Computed values

When a vacancy–La defect pair (V$_\text{O}$–La$_\text{Hf}$) in ferroelectric orthorhombic HfO$_{2}$ (charge 0, spin 1/2, on the O site with 3 Hf at a mean 2.10 Å, about C1 symmetry, nucleus: Hf with 6 O at 2.03 to 2.21 Å, 3.57 Å from the atom with the most spin) is calculated with r2SCAN on HSE06 geometries (remark: hardly checked against measurements for such a metal; the electron may be partly the host's own; the orbital term is left out, and may be large; the isotropic part lacks core polarization), the A$_{iso}$(¹⁷⁷Hf) is 71.3 MHz and the ¹⁷⁷Hf anisotropic hyperfine parameter b (A∥ = a + 2b) is 9.21 MHz.